Computed values

G0W0 with the Wannier-Mott model (from r2SCAN) predicts that Ge1 In1 Se3 [#162] has a G0W0-BSE energy of the first direct exciton of 1.95 eV.